First-principles data

At the MACE-MPA-0 (machine-learned potential) level, TaSiC2 (space group No. 6) shows a ΔEf of 0.00 eV per atom.
At the HSE06@PBE level, Hf2ZrS6 (space group P-3m1) (+0.75% uniaxial strain along [1-100]) shows a computed direct gap Eg,dir of 2.554 eV.
At the rVV10 level, GaBP2 (space group No. 187) shows a C33 of 22.11 GPa, a C44 of 4.99 GPa and a VRH Poisson's ratio of 0.293.
At the DFT (PBEsol) level, ordered VGe0.25Si1.75 (space group No. 5) shows a DOS within ~0.4 eV of EF of 0.503 states/eV per atom.
At the DFT (PBEsol) level, Ti2PdZn (space group No. 123) ((001)-plane biaxial strain: +2%) shows a lattice parameter a of 3.263 Å, a unit-cell parameter c of 5.717 Å, a density ρ of 7.298 g/cm^3, a mean nearest-neighbor separation of 2.710 Å, a distance from zinc to the closest atom in its first coordination shell of 2.707 Å and a longest Zn bond length in the first coordination shell of 3.263 Å.
According to HSE06@PBE, CaBa3O8 (space group R-3) has a computed band-gap energy of 4.60 eV.
At the DFT (PBEsol) level, Mg7Li (space group No. 187) ((0001)-plane biaxial strain: -0.5%) shows a lattice parameter a of 6.302 Å, a unit-cell parameter c of 5.064 Å, a density ρ of 1.688 g/cm^3, a mean nearest-neighbor separation of 3.112 Å, a distance from lithium to the closest atom in its first coordination shell of 3.105 Å and a longest Li bond length in the first coordination shell of 3.151 Å.
At the DFT (PBEsol) level, Ta2O5 (space group Pmmn) (-0.75% uniaxial strain along [001]) shows a directionally averaged hole effective mass (harmonic mean) of 2.086 mₑ, an E(ε) − E(0) of 1.706 meV/atom and a uniaxial stress σ (positive in tension) of -5.212 GPa.
According to DFT (PBE), ordered InP0.2As0.4Sb0.4 (space group No. 160) ((0001)-plane biaxial strain: +3%) has a strain perpendicular to the (0001) plane of -1.654 %.
At the PET-OMat-S (machine-learned potential) level, V2Ir3Cu3 (space group No. 115) (under 15 GPa pressure) shows a V/N of 12.5 A^3/atom.
At the revTPSS level, Zn4As2Se (space group No. 187) shows a DOS within ~0.2 eV of EF of 0.058 states/eV per atom.
At the DFT (PBE) level, GeTaCSn (space group P3m1) shows a DOS within ~0.2 eV of EF of 0.492 states/eV per atom and a mean magnitude of the group velocity on the Fermi surface of 4.488 10⁵ m/s.